First-principles data

ordered CdSe₀.₅Te₀.₅ in #160, vanadium dopant on a Cd site (next to 3 Se and 1 Te), 1 in 14 / PBE0 / net spin magnetization integrated over the cell: 3 μ_B / maximum site-projected spin moment: 2.072 μ_B
Ge3Si7 in Cm, neutral F interstitial, 30-atom cell, Si-rich / LDA (remark: doubtful: it includes the strain energy of another functional's geometry) / formation energy: -1.95 eV
ordered Sn₁.₅Si₀.₅GeC in #35 / PET-OMat-S (machine-learned potential) / formation enthalpy: 0.53 eV per atom
Li in R-3m, neutral Li interstitial, under +2% of biaxial strain in the (111) plane, 36-atom cell, from the pure elements / PET-OMAD-S (machine-learned potential) / formation energy: 0.69 eV
ordered CaAl₃.₅Ga₀.₅O₇ in #1 / PBE / V/N: 12.9 Å3/atom
ordered SrSe₀.₅S₀.₅ in #123 / LDA (remark: doubtful: it includes the strain energy of another functional's geometry) / enthalpy of mixing ΔH_mix from the Fm-3m end members SrSe and SrS: 14.19 meV/atom
(110)-oriented Pd₂CoFe surface in #47, 8.8 Å film / LDA / DOS within ~0.2 eV of E_F: 1.113 states/eV per atom / degree of spin polarisation around E_F: -73.82 % / maximum site-projected spin moment: 2.987 μ_B
In2SbBi in R3m, (11-20) surface, 4.8 Å film / PW91 (remark: doubtful: it includes the strain energy of another functional's geometry) / specific surface energy: 0.28 J m-2
(0001)-oriented β-trisilicon tetranitride surface, 7.3 Å film / LDA (remark: doubtful: it includes the strain energy of another functional's geometry) / specific surface energy: 3.10 J m-2; vs observed: Si3N4 (phase not stated): mean surface energy = 1.8 J/m² (clean powder surface)
BiCdO₂Cl, nanosheet / RPBE+D3 / E_vac − E_VBM: 6.50 eV
AgPtSr₂As₂ in #187, Cd dopant on an Ag site, 1 in 4 / PBEsol / lattice parameter along the a axis: 4.363 Å / lattice parameter c: 8.718 Å / average bond length at the dopant site (3 nearest neighbors): 2.551 Å / volume change per atom: 0.842 %
(110)-oriented lithium vanadium oxyfluoride surface in #12, 7.9 Å film / HSE06 / calculated direct gap E_g,dir: 1.845 eV